* o-hafnia (space group Pca2_1, no. 29), C substituting for O (C_O), charge +3, spin 1/2, on the O site with 4 Hf at a mean 2.18 Å, about C1 symmetry, nucleus: Hf with 7 O at 2.03 to 2.28 Å, 4.77 Å from the atom with the most spin: PBEsol on HSE06 geometries (remark: the electron may be partly the host's own; the isotropic part lacks core polarization) isotropic ¹⁷⁷Hf hyperfine coupling a 14.9 MHz, axial ¹⁷⁷Hf hyperfine coupling b (A∥ = a + 2b) 0.80 MHz